Simulation summary

hybrid DFT (HSE06) run on PtCd8Ag16Si7O32 (space group No. 1) finished: theoretical bandgap energy = 1.36 eV
hybrid DFT (HSE06) run on Rb2OHBr (space group No. 11) finished: theoretical bandgap energy = 5.05 eV
B3LYP run on Ti8NiPb7O24 (space group No. 6) finished: theoretical bandgap energy = 3.74 eV
r2SCAN+rVV10 run on Sc2SeS2 (space group No. 70) finished: theoretical bandgap energy = 0.98 eV